Computed values

rev-vdW-DF2//r²SCAN+rVV10 predicts that the reaction OH(surface) + 1/2 F2(g) → F(surface) + 1/2 O2(g) + 1/2 H2(g) on hydroxylated monoclinic HfO2(001), with 7.6 bridging OH per nm², after replacing 3.8 OH per nm² by F (1.05 nm² cell) (remark: not checked against measurements) has a mean energy change of the reaction on going from zero to this coverage of -0.70 eV.
r²SCAN+rVV10 predicts that the reaction F(g) → F(surface) on Cu(111) slab, initially bare, with F surface coverage of 6.1 atoms per square nanometre (0.66 nm² cell) (remark: this method missed its lab check) has a mean energy change of the reaction on going from zero to this coverage of -4.05 eV.
RPBE//r²SCAN+rVV10 gives the reaction Br(g) → Br(surface) on Al(111) slab, initially bare, with Br surface coverage of 1.2 atoms per square nanometre (0.83 nm² cell) (remark: r2SCAN+rVV10 missed its lab check) a mean energy change of the reaction on going from zero to this coverage of -2.63 eV.
r²SCAN+rVV10 gives the reaction H(g) → H(surface) on Si(110):H with one H on every top-layer Si atom, plus 6.4 adsorbed H per nm² (1.25 nm² cell) (remark: this method missed its lab check on metals; a rebuilt layer, which a real surface needn't reach) a mean energy change of the reaction on going from zero to this coverage of -2.28 eV.